DFT results

- GaP [F-43m], coherent twin boundary with (111) as the twin plane, rotation-type twin, free-carrier density 2×10²⁰ h⁺/cm³: r2SCAN meta-GGA expansion normal to the fault 0.02 Å
- clean Si(001)-2×1, strained by −3.0% in its plane, reaction 2 Sb (top layer) → Sb2(g) + a dimer vacancy (desorption of a group V dimer) at the two atoms of one dimer (bare Sb and bare Sb), 2.22 nm² cell: r2SCAN+rVV10 (remark: a structure isn't fully relaxed; its electronic state is in doubt) zero-point correction to the reaction energy (to the separated products) -0.09 eV
- the reaction CH3C(CH2)NC(CH3)N* → CH3C(CH)NC(CH3)N* + H* on Al/Ni-terminated NiAl(110): optB88-vdW//rev-vdW-DF2 (remark: not checked against measurements) reaction energy (each species adsorbed separately) 0.13 eV
- GaN, Vac_Ga–As_N, charge -2, spin 1/2, about Cs symmetry, nucleus: Ga with 4 N at 1.87 to 1.98 Å, 3.09 Å from the atom with the most spin, mean of 3 alike: PBEsol on HSE06 geometries quadrupole coupling eQVzz/h of ⁶⁹Ga -23.1 MHz, net spin on the atom (in its Voronoi cell) 0.000 electrons
- C2H4_ads → 2 CH2_ads on PtSi(011) (Si-term., b < a < c): harmonic transition-state theory on optB88-vdW//rev-vdW-DF2 (remark: the same calculation in rev-vdW-DF2 missed its lab check on barriers) log10 of the forward rate constant in s⁻¹ (200 °C) -8.3, log10 of the forward rate constant in s⁻¹ (300 °C) -4.3, log10 of the forward rate constant in s⁻¹ (400 °C) -1.5, log10 of the backward rate constant in s⁻¹ (300 °C, per site at unit coverages) 6.7, log10 of the reaction probability per collision from the gas (300 °C) -6.5
- 1.5×10²¹ cm⁻³ Sb-doped Si3Ge (P-4m2 host, Si-site dopant fraction 4.17%), ordered alloy, periodic array of neutral dopants, site beside 2 Si and 2 Ge, at the undoped r2SCAN lattice, site symmetry mm2, no spin-orbit coupling: r2SCAN meta-GGA (remark: the same calculation in HSE06 missed its lab check; another form is close in energy, and other methods may prefer it) calculated change in the band gap on doping (between the host-like band edges) -0.011 eV
- carbon-doped oxide (SiCOH) with two CH3 for every three Si (amorphous Si27C18O45H54 model), reaction Si-CH3 + HF → Si-F + CH4 of one molecule with one Si-CH3 bond, scission of a representative 1.83 Å bond, with 3 O and 1 C around the attacked silicon and 3 H and 1 Si around the leaving carbon, whose other bonds lie 110°, 110° and 113° from it: rev-vdW-DF2 on r2SCAN+rVV10 geometries (remark: barely checked against measurements; the glass is a bond-switching model; probably about 0.2 eV too low, to judge by coupled cluster on molecules) transition-state energy (relative to the free gas and the empty glass) 1.38 eV, activation barrier (from the molecule's lowest state beside the bond) 1.83 eV
- W native oxide, modeled as a-WO3 with 4.1 OH/nm², reaction O-H* + HfI4 → O-HfI3* + HI, surface cell area 1.46 nm², p = 10 Pa: transition-state theory on HSE06-D3(BJ)//r2SCAN+rVV10 (remark: r2SCAN+rVV10 missed its lab check on sticking probabilities; one patch of a glass that a learned potential made) log10 of the net rate per site in s⁻¹, ignoring competing reactions (150 °C) 4.0, log10 of the net rate per site in s⁻¹, ignoring competing reactions (250 °C) 3.9, log10 of the net rate per site in s⁻¹, ignoring competing reactions (350 °C) 3.9, log10 of the net rate per site in s⁻¹, ignoring competing reactions (450 °C) 3.9
- α-cristobalite SiO2(101) with 4.9 single silanols per nm², band of the bend of CH bonded to two C and Ru (mixed with the C-C stretch of CH bonded to two C and Ru; the highest in wavenumber of 5 such; 2 modes per cell) at the reacting site after the step O-H* + RuCp2 → O-Ru(C5H5)* + CpH, 1.6 nm² cell: r2SCAN+rVV10 (remark: not checked against measurements; the product may have lower forms) infrared intensity (per cell, field normal to the surface) 0.7 km/mol
- wurtzite-structure AlN with 33.3% of its cation sites occupied by Lu, 0 GPa, Al32Lu16N48 quasirandom supercell, single configuration: r2SCAN+rVV10 mean Bader charge of Al 2.49 e, mean Bader charge of Lu 1.92 e, mean Bader charge of N -2.30 e
- amorphous oxide with a metal composition of In:Ga:Zn = 1:1:4, In atom (bonded to 6 O; 3.32 Å from the defect) at interstitial H (charge -1; as H on metal; nearest metals Ga at 1.5 Å, In at 2.3 Å, Zn at 2.5 Å, Zn at 2.5 Å and Zn at 3.1 Å): r2SCAN meta-GGA (remark: not checked against measurements; a learned potential made the glass; usually not the lowest form at this charge; includes a lasting rearrangement of the glass; without the cell's charged background, about 0.2 eV higher per unit of positive charge; with the core hole its sign may differ) initial-state In 1s binding-energy shift (relative to its element's mean in the defect-free film) 0.16 eV, initial-state In 1s binding-energy shift (relative to the same atom without the defect) 0.28 eV
- β-Si3N4(0001) with NH2 and NH coverages of 6.0 and 6.0 nm⁻², band of the antisymmetric N-H stretch of weakly hydrogen-bonded NH2 bonded to Si (one mode per cell) at the reacting site after the step N-H* + SiMe2(NMe2)2 → N-SiMe2(NMe2)* + HNMe2, cell area 1.5 nm²: rev-vdW-DF2 (remark: not checked against measurements; the product may have lower forms) infrared intensity (per cell, field normal to the surface) 9.7 km/mol